Simulation summary

We ran DD-RSH-CAM on the chromium interstitial (Cr_{i}) in ordered PbZr0.5Ti0.5O3 in #160 (remark: this charge state isn't settled) and found that its nearest-neighbor Cr-O distance (charge state +6) is 1.79 Å, its nearest-neighbor Cr-O distance (charge state +4) is 1.82 Å, its nearest-neighbor Cr-O distance (charge state +3) is 1.92 Å and its nearest-neighbor Cr-O distance (charge state +2) is 1.98 Å.